First-principles data

Calculations on orthorhombic lithium orthoplumbate [Cmcm, #63] with r²SCAN yield a Bader volume averaged over Li sites of 3.0 Å3, a Bader volume averaged over Pb sites of 17.4 Å3 and a Bader volume averaged over O sites of 17.1 Å3.
Calculations on Y2MgIn [P4/mmm] with r²SCAN yield a Bader volume averaged over Y sites of 20.6 Å3, a Bader volume averaged over Mg sites of 24.0 Å3 and a Bader volume averaged over In sites of 41.7 Å3.